formula	system	theory	remark	result
interstitial H in a-InGaZnO$_{4}$ at a reduced density of 4.75 g/cm³	S8 (168-atom structural model)	r²SCAN + transition-state theory	a learned potential made the glass; the activation energy is too high, to judge by measurements	common logarithm of the defect's diffusion coefficient in cm² s⁻¹, charge state +1, 100 °C -25.0; common logarithm of the defect's diffusion coefficient in cm² s⁻¹, charge state +1, 200 °C -20.1; common logarithm of the defect's diffusion coefficient in cm² s⁻¹, charge state +1, 300 °C -16.9; common logarithm of the defect's diffusion coefficient in cm² s⁻¹, charge state +1, 400 °C -14.7
hydrogen interstitial (H_i) in amorphous In-Ga oxide with In:Ga = 1:1	S5 (180-atom structural model)	DD-PBE0 + transition-state theory with r²SCAN prefactors	a learned potential made the glass; the activation energy is too high, to judge by measurements	common logarithm of the defect's diffusion coefficient in cm² s⁻¹, charge state +1, 100 °C -19.4; common logarithm of the defect's diffusion coefficient in cm² s⁻¹, charge state +1, 200 °C -15.4; common logarithm of the defect's diffusion coefficient in cm² s⁻¹, charge state +1, 300 °C -12.8; common logarithm of the defect's diffusion coefficient in cm² s⁻¹, charge state +1, 400 °C -10.9
an O vacancy in amorphous In-Ga oxide (In:Ga = 1:5)	180-atom sample no. 6	HISS + transition-state theory with r²SCAN prefactors	a learned potential made the glass; not checked against measurements; corrected for the glass's own relaxation	common logarithm of the defect's diffusion coefficient in cm² s⁻¹, charge state +2, 100 °C -27.1; common logarithm of the defect's diffusion coefficient in cm² s⁻¹, charge state +2, 200 °C -21.6; common logarithm of the defect's diffusion coefficient in cm² s⁻¹, charge state +2, 300 °C -18.0; common logarithm of the defect's diffusion coefficient in cm² s⁻¹, charge state +2, 400 °C -15.5
vacant O site in amorphous Ga$_{2}$O$_{3}$	S5 (180-atom structural model)	DD-PBE0 + transition-state theory with r²SCAN prefactors	a learned potential made the glass; not checked against measurements	common logarithm of the defect's diffusion coefficient in cm² s⁻¹, charge state +2, 100 °C -29.6; common logarithm of the defect's diffusion coefficient in cm² s⁻¹, charge state +2, 200 °C -23.4; common logarithm of the defect's diffusion coefficient in cm² s⁻¹, charge state +2, 300 °C -19.4; common logarithm of the defect's diffusion coefficient in cm² s⁻¹, charge state +2, 400 °C -16.5